Relaxed structures from a DFT study of interstitial N at the C core of the Lomer edge dislocation in SiC (F-43m)

They can include metastable forms and reference structures, such as a clean host or a free molecule. Learned potentials proposed many of the starting structures, and made any amorphous part.

The defect in the dipole's cell (C280NSi280, charge +1), relaxed in r2SCAN:
561
Lattice="15.3561 -15.482 -1.5404 15.3562 15.482 1.5401 0 0 12.3218" pbc="T T T"
Si 15.331 -13.818 0.001
C 13.929 -12.652 0
C 16.98 -12.722 0
Si 15.755 -9.396 0.001
Si 18.834 -9.437 0
Si 12.745 -9.321 0.003
Si 9.729 -9.22 -0.001
C 14.279 -8.268 0.001
C 17.316 -8.303 0.001
C 20.435 -8.343 0
C 8.188 -8.212 -0.002
C 11.269 -8.221 -0.001
Si 6.651 -5.17 0.001
Si 9.724 -5.169 0.001
Si 12.729 -5.078 0.001
Si 15.722 -4.993 0.002
Si 18.808 -4.951 0.003
Si 21.962 -4.863 -0.004
Si 25.122 -4.86 -0.005
C 8.187 -4.184 0.001
C 5.182 -4.066 0.001
C 11.192 -4.066 0.001
C 14.155 -3.911 0.001
C 17.201 -3.863 0.002
C 20.321 -3.792 0.005
C 26.761 -3.783 0.001
C 23.542 -3.659 -0.014
Si 7.04 -1.043 0
Si 9.336 -1.043 0
Si 4.188 -0.679 0
Si 12.187 -0.678 0
Si 1.145 -0.583 0
Si 15.231 -0.583 0
Si 18.327 -0.516 0
Si 28.761 -0.515 0.001
Si 21.51 -0.366 -0.003
Si 25.58 -0.365 0.002
C 15.079 -14.905 1.54
Si 14.086 -11.564 1.54
Si 17.134 -11.629 1.54
C 18.767 -10.556 1.54
C 15.672 -10.49 1.54
C 12.682 -10.381 1.54
Si 8.187 -7.196 1.541
Si 11.27 -7.197 1.541
Si 14.287 -7.199 1.541
Si 17.324 -7.192 1.541
Si 20.436 -7.194 1.54
Si 23.544 -7.193 1.539
C 6.643 -6.189 1.541
C 9.732 -6.189 1.541
C 12.774 -6.128 1.541
C 15.784 -6.085 1.541
C 18.862 -6.073 1.542
C 21.988 -6.019 1.538
Si 8.188 -3.179 1.54
Si 5.254 -3.021 1.54
Si 11.121 -3.021 1.54
Si 14.032 -2.824 1.54
Si 17.083 -2.76 1.541
Si 20.241 -2.664 1.54
Si 26.845 -2.662 1.54
Si 23.54 -2.525 1.535
C 6.773 -2.052 1.54
C 9.602 -2.053 1.54
C 3.936 -1.761 1.54
C 12.439 -1.761 1.54
C 15.454 -1.671 1.54
C 18.545 -1.61 1.54
C 28.542 -1.608 1.54
C 21.758 -1.473 1.537
C 25.329 -1.47 1.538
Si 6.242 1.437 1.54
Si 10.133 1.437 1.541
Si 3.061 1.599 1.541
Si 13.315 1.6 1.541
Si 16.402 1.663 1.541
Si 19.421 1.756 1.542
Si 27.669 1.758 1.542
Si 22.249 2.076 1.543
Si 24.839 2.079 1.54
C 8.188 2.414 1.54
C 4.788 2.659 1.54
C 11.587 2.659 1.54
C 14.751 2.76 1.54
C 17.804 2.829 1.541
C 20.696 3.038 1.54
C 26.393 3.039 1.539
C 23.544 3.306 1.535
Si 6.625 5.956 1.54
Si 9.751 5.956 1.54
Si 12.897 6.046 1.541
Si 15.977 6.086 1.541
Si 18.989 6.158 1.542
Si 22.003 6.26 1.538
C 8.188 7.126 1.539
C 11.296 7.141 1.54
C 14.415 7.18 1.541
C 17.453 7.213 1.541
C 20.464 7.26 1.538
Si 19.002 10.403 1.541
Si 12.92 10.536 1.541
Si 16.008 10.489 1.542
C 14.529 11.621 1.542
C 17.576 11.57 1.541
Si 15.331 -13.818 3.08
C 13.929 -12.652 3.08
C 16.981 -12.722 3.08
Si 15.755 -9.396 3.079
Si 18.834 -9.437 3.08
Si 12.745 -9.322 3.078
Si 9.729 -9.22 3.082
C 14.279 -8.268 3.08
C 17.316 -8.304 3.08
C 20.435 -8.343 3.08
C 8.188 -8.212 3.083
C 11.269 -8.221 3.082
Si 6.651 -5.169 3.08
Si 9.724 -5.169 3.08
Si 12.731 -5.077 3.08
Si 15.726 -4.991 3.08
Si 18.814 -4.946 3.08
Si 21.964 -4.867 3.08
Si 25.122 -4.866 3.08
C 8.188 -4.184 3.08
C 5.182 -4.066 3.08
C 11.194 -4.066 3.08
C 14.158 -3.91 3.08
C 17.207 -3.86 3.08
C 20.332 -3.784 3.08
C 26.755 -3.782 3.08
C 23.543 -3.675 3.08
Si 7.039 -1.042 3.08
Si 9.336 -1.042 3.08
Si 4.185 -0.678 3.08
Si 12.19 -0.678 3.08
Si 1.138 -0.583 3.08
Si 15.238 -0.583 3.08
Si 18.34 -0.516 3.08
Si 28.749 -0.515 3.08
Si 21.536 -0.368 3.08
Si 25.553 -0.367 3.08
C 5.903 0.377 3.08
C 10.472 0.377 3.081
C 2.808 0.516 3.08
C 13.567 0.516 3.08
C 16.653 0.577 3.08
C 19.75 0.672 3.08
C 27.339 0.674 3.08
C 22.725 1.06 3.08
C 24.362 1.058 3.08
Si 8.188 3.584 3.08
Si 4.915 3.766 3.08
Si 11.461 3.766 3.08
Si 14.597 3.853 3.081
Si 17.646 3.917 3.081
Si 20.602 4.092 3.08
Si 26.486 4.094 3.08
Si 23.544 4.275 3.081
C 6.6 4.793 3.08
C 9.776 4.793 3.08
C 12.964 4.927 3.081
C 16.06 4.993 3.08
C 19.05 5.1 3.081
C 22.014 5.253 3.081
C 25.075 5.254 3.08
Si 11.295 8.29 3.079
Si 14.406 8.291 3.081
Si 17.445 8.282 3.081
Si 20.462 8.283 3.081
C 12.867 9.413 3.081
C 15.948 9.397 3.081
C 18.959 9.353 3.081
C 9.742 9.465 3.078
Si 14.648 12.723 3.081
Si 17.699 12.657 3.081
C 16.278 13.812 3.08
C 15.087 -14.903 4.621
Si 14.095 -11.562 4.618
Si 17.139 -11.628 4.619
C 18.77 -10.555 4.62
C 15.677 -10.488 4.62
C 12.692 -10.376 4.619
Si 8.188 -7.192 4.621
Si 11.272 -7.193 4.62
Si 14.288 -7.199 4.619
Si 17.325 -7.192 4.619
Si 20.436 -7.194 4.621
Si 23.544 -7.193 4.621
C 6.642 -6.187 4.621
C 9.733 -6.186 4.62
C 12.775 -6.126 4.62
C 15.785 -6.085 4.619
C 18.863 -6.073 4.619
C 21.988 -6.019 4.622
Si 8.188 -3.179 4.62
Si 5.254 -3.022 4.62
Si 11.121 -3.021 4.62
Si 14.032 -2.824 4.62
Si 17.083 -2.76 4.62
Si 20.241 -2.664 4.62
Si 26.845 -2.662 4.621
Si 23.54 -2.525 4.626
C 6.773 -2.053 4.62
C 9.602 -2.053 4.62
C 3.936 -1.761 4.621
C 12.439 -1.761 4.62
C 15.454 -1.671 4.621
C 18.545 -1.61 4.621
C 28.542 -1.608 4.621
C 21.758 -1.473 4.623
C 25.329 -1.47 4.623
Si 6.242 1.437 4.62
Si 10.133 1.437 4.62
Si 3.061 1.599 4.62
Si 13.315 1.6 4.62
Si 16.402 1.663 4.62
Si 19.421 1.756 4.619
Si 27.669 1.758 4.618
Si 22.249 2.076 4.618
Si 24.839 2.079 4.621
C 8.188 2.414 4.62
C 4.788 2.659 4.621
C 11.587 2.659 4.621
C 14.751 2.76 4.621
C 17.804 2.829 4.62
C 20.696 3.038 4.621
C 26.393 3.039 4.622
C 23.544 3.306 4.626
Si 6.625 5.956 4.62
Si 9.75 5.956 4.62
Si 12.897 6.046 4.62
Si 15.977 6.086 4.62
Si 18.989 6.157 4.619
Si 22.003 6.259 4.623
C 8.188 7.126 4.62
C 11.296 7.141 4.62
C 14.415 7.18 4.62
C 17.453 7.213 4.62
C 20.464 7.259 4.623
Si 19.001 10.404 4.62
Si 12.917 10.538 4.621
Si 16.005 10.491 4.62
C 14.524 11.623 4.621
C 17.573 11.571 4.62
Si 15.35 -13.816 6.16
C 16.991 -12.72 6.16
C 13.948 -12.647 6.16
Si 15.757 -9.395 6.16
Si 18.835 -9.436 6.16
Si 12.748 -9.319 6.159
Si 9.733 -9.212 6.161
C 14.282 -8.267 6.16
C 17.318 -8.302 6.16
C 20.435 -8.343 6.161
C 8.188 -8.208 6.162
C 11.273 -8.217 6.161
Si 6.651 -5.168 6.16
Si 9.724 -5.168 6.16
Si 12.73 -5.078 6.16
Si 15.723 -4.993 6.159
Si 18.808 -4.951 6.158
Si 21.962 -4.863 6.165
Si 25.122 -4.86 6.166
C 8.188 -4.184 6.161
C 5.182 -4.066 6.16
C 11.193 -4.066 6.16
C 14.156 -3.911 6.16
C 17.202 -3.863 6.158
C 20.321 -3.792 6.156
C 26.761 -3.783 6.16
C 23.542 -3.659 6.174
Si 7.04 -1.043 6.161
Si 9.336 -1.043 6.161
Si 4.188 -0.679 6.161
Si 12.187 -0.678 6.161
Si 1.145 -0.583 6.161
Si 15.231 -0.583 6.161
Si 18.327 -0.516 6.161
Si 28.761 -0.515 6.16
Si 21.51 -0.367 6.163
Si 25.58 -0.365 6.159
C 5.905 0.378 6.161
C 10.47 0.378 6.161
C 2.812 0.517 6.161
C 13.563 0.517 6.161
C 16.645 0.579 6.162
C 19.737 0.676 6.162
C 27.351 0.679 6.161
C 22.718 1.059 6.174
C 24.362 1.054 6.194
Si 8.188 3.585 6.16
Si 4.917 3.767 6.16
Si 11.459 3.767 6.16
Si 14.593 3.855 6.16
Si 17.639 3.919 6.159
Si 20.591 4.095 6.156
Si 26.503 4.103 6.15
Si 23.546 4.271 6.164
C 6.601 4.793 6.161
C 9.775 4.793 6.161
C 12.962 4.928 6.16
C 16.056 4.994 6.16
C 19.044 5.102 6.16
C 22.014 5.245 6.171
C 25.077 5.248 6.169
Si 11.295 8.29 6.162
Si 14.406 8.291 6.16
Si 17.444 8.282 6.16
Si 20.46 8.287 6.16
C 12.867 9.413 6.16
C 15.947 9.397 6.16
C 18.957 9.356 6.16
C 9.742 9.465 6.163
Si 14.648 12.723 6.161
Si 17.699 12.657 6.16
C 16.278 13.812 6.161
Si 24.893 2.133 7.644
C 15.125 -14.901 7.701
Si 14.099 -11.56 7.701
Si 17.142 -11.627 7.701
C 18.771 -10.554 7.701
C 15.679 -10.487 7.701
C 12.694 -10.375 7.701
Si 8.188 -7.19 7.701
Si 11.273 -7.192 7.701
Si 14.288 -7.198 7.701
Si 17.324 -7.192 7.701
Si 20.435 -7.194 7.702
Si 23.544 -7.192 7.702
C 6.642 -6.186 7.701
C 9.733 -6.186 7.701
C 12.775 -6.125 7.701
C 15.784 -6.085 7.7
C 18.861 -6.072 7.7
C 21.987 -6.018 7.703
Si 8.188 -3.18 7.701
Si 5.256 -3.022 7.701
Si 11.119 -3.022 7.701
Si 14.024 -2.826 7.7
Si 17.066 -2.766 7.698
Si 20.211 -2.678 7.691
Si 26.878 -2.664 7.695
Si 23.534 -2.485 7.724
C 6.774 -2.053 7.701
C 9.601 -2.053 7.701
C 3.941 -1.761 7.701
C 12.433 -1.761 7.701
C 15.441 -1.671 7.701
C 18.516 -1.612 7.701
C 28.571 -1.609 7.701
C 21.689 -1.471 7.699
C 25.389 -1.449 7.7
Si 6.247 1.437 7.701
Si 10.129 1.438 7.701
Si 3.07 1.601 7.701
Si 13.306 1.601 7.7
Si 16.382 1.666 7.7
Si 19.384 1.758 7.699
Si 27.709 1.756 7.699
Si 22.213 2.102 7.668
C 8.188 2.413 7.701
C 4.793 2.66 7.701
C 11.582 2.66 7.701
C 14.741 2.762 7.7
C 17.785 2.834 7.7
C 20.67 3.041 7.702
C 26.432 3.05 7.699
C 23.549 3.28 7.736
Si 6.625 5.956 7.701
Si 9.75 5.956 7.701
Si 12.896 6.046 7.701
Si 15.975 6.087 7.7
Si 18.986 6.16 7.7
Si 22 6.268 7.702
C 8.188 7.126 7.702
C 11.296 7.141 7.702
C 14.414 7.181 7.701
C 17.452 7.214 7.701
C 20.46 7.264 7.701
Si 19.001 10.404 7.7
Si 12.92 10.535 7.7
Si 16.008 10.489 7.7
C 14.529 11.621 7.699
C 17.575 11.571 7.7
Si 15.35 -13.816 9.242
C 16.991 -12.72 9.242
C 13.948 -12.647 9.243
Si 15.757 -9.395 9.242
Si 18.835 -9.436 9.242
Si 12.748 -9.319 9.243
Si 9.733 -9.212 9.241
C 14.281 -8.267 9.242
C 17.317 -8.302 9.242
C 20.435 -8.343 9.241
C 8.188 -8.208 9.241
C 11.273 -8.217 9.241
Si 6.651 -5.169 9.242
Si 9.724 -5.169 9.242
Si 12.729 -5.078 9.242
Si 15.721 -4.993 9.242
Si 18.806 -4.95 9.241
Si 21.958 -4.86 9.241
Si 25.127 -4.857 9.241
C 8.188 -4.184 9.241
C 5.183 -4.066 9.242
C 11.192 -4.066 9.242
C 14.154 -3.911 9.241
C 17.198 -3.863 9.241
C 20.317 -3.787 9.241
C 26.767 -3.779 9.241
C 23.543 -3.656 9.241
Si 7.041 -1.045 9.241
Si 9.334 -1.045 9.242
Si 4.198 -0.679 9.242
Si 12.176 -0.679 9.241
Si 1.17 -0.584 9.242
Si 15.201 -0.584 9.241
Si 18.243 -0.522 9.241
Si 28.832 -0.519 9.241
Si 21.272 -0.413 9.241
Si 25.743 -0.395 9.241
C 23.617 0.344 9.239
C 5.91 0.378 9.241
C 10.463 0.378 9.242
C 2.827 0.518 9.242
C 13.546 0.518 9.241
C 16.6 0.581 9.241
C 19.611 0.671 9.241
C 27.454 0.669 9.241
C 22.4 1.02 9.242
N 24.802 1.141 9.241
Si 8.188 3.585 9.242
Si 4.918 3.767 9.241
Si 11.457 3.767 9.242
Si 14.591 3.855 9.241
Si 17.636 3.921 9.241
Si 20.591 4.1 9.241
Si 26.503 4.11 9.241
Si 23.546 4.295 9.241
C 6.601 4.793 9.242
C 9.775 4.793 9.242
C 12.961 4.928 9.241
C 16.054 4.995 9.241
C 19.042 5.104 9.241
C 22.01 5.255 9.241
C 25.081 5.258 9.241
Si 11.296 8.29 9.242
Si 14.407 8.291 9.241
Si 17.444 8.282 9.241
Si 20.459 8.288 9.241
C 12.869 9.413 9.241
C 15.948 9.397 9.241
C 18.956 9.356 9.241
C 9.743 9.466 9.244
Si 14.665 12.719 9.239
Si 17.707 12.656 9.241
C 16.29 13.812 9.241
C 23.549 3.281 10.747
C 15.087 -14.903 10.781
Si 14.095 -11.562 10.784
Si 17.139 -11.628 10.783
C 18.769 -10.555 10.782
C 15.677 -10.487 10.783
C 12.692 -10.375 10.783
Si 8.188 -7.192 10.782
Si 11.272 -7.193 10.783
Si 14.287 -7.199 10.783
Si 17.324 -7.192 10.782
Si 20.435 -7.194 10.781
Si 23.544 -7.192 10.78
C 6.642 -6.187 10.782
C 9.733 -6.187 10.782
C 12.775 -6.126 10.782
C 15.783 -6.085 10.783
C 18.861 -6.072 10.782
C 21.987 -6.018 10.78
Si 8.187 -3.18 10.782
Si 5.256 -3.023 10.782
Si 11.118 -3.023 10.782
Si 14.024 -2.826 10.783
Si 17.066 -2.765 10.784
Si 20.211 -2.677 10.791
Si 26.878 -2.664 10.787
Si 23.534 -2.485 10.758
C 6.774 -2.053 10.782
C 9.601 -2.053 10.782
C 3.941 -1.761 10.782
C 12.433 -1.761 10.782
C 15.44 -1.671 10.782
C 18.516 -1.612 10.782
C 28.571 -1.609 10.782
C 21.689 -1.471 10.783
C 25.389 -1.449 10.782
Si 6.247 1.438 10.782
Si 10.129 1.438 10.782
Si 3.07 1.601 10.782
Si 13.306 1.601 10.782
Si 16.382 1.666 10.783
Si 19.384 1.758 10.784
Si 27.709 1.756 10.783
Si 22.213 2.103 10.814
Si 24.893 2.134 10.839
C 8.188 2.413 10.782
C 4.793 2.66 10.782
C 11.582 2.66 10.782
C 14.741 2.762 10.782
C 17.785 2.834 10.783
C 20.67 3.042 10.781
C 26.432 3.05 10.784
Si 6.625 5.956 10.782
Si 9.75 5.956 10.782
Si 12.896 6.046 10.782
Si 15.975 6.087 10.782
Si 18.986 6.16 10.782
Si 22 6.268 10.781
C 8.188 7.125 10.782
C 11.296 7.14 10.782
C 14.414 7.181 10.782
C 17.452 7.214 10.782
C 20.46 7.264 10.781
Si 19.002 10.403 10.782
Si 12.923 10.536 10.782
Si 16.01 10.489 10.782
C 14.532 11.621 10.782
C 17.577 11.571 10.782
C 5.905 0.378 12.322
C 10.47 0.378 12.322
C 2.812 0.517 12.322
C 13.563 0.517 12.322
C 16.645 0.579 12.321
C 19.737 0.676 12.321
C 27.351 0.679 12.322
C 22.718 1.059 12.308
C 24.363 1.054 12.288
Si 8.188 3.585 12.322
Si 4.917 3.767 12.322
Si 11.459 3.767 12.322
Si 14.593 3.855 12.323
Si 17.639 3.919 12.324
Si 20.591 4.095 12.327
Si 26.503 4.104 12.332
Si 23.546 4.271 12.319
C 6.6 4.793 12.322
C 9.775 4.793 12.322
C 12.962 4.928 12.322
C 16.056 4.994 12.323
C 19.044 5.103 12.322
C 22.014 5.246 12.312
C 25.077 5.248 12.314
Si 11.296 8.29 12.321
Si 14.407 8.291 12.322
Si 17.445 8.282 12.323
Si 20.46 8.287 12.322
C 12.869 9.413 12.322
C 15.948 9.397 12.323
C 18.957 9.356 12.322
C 9.743 9.466 12.32
Si 14.665 12.719 12.324
Si 17.707 12.656 12.323
C 16.29 13.811 12.322
